Calculated properties

IrPt (P4/mmm, No. 123) by N12 (remark: doubtful) -> ⟨vF⟩ 4.053 10⁵ m/s
beta-tungsten monoboride by r2SCAN -> minimum optical phonon frequency ω_min at the Γ point (imaginary modes negative) 156.1 1/cm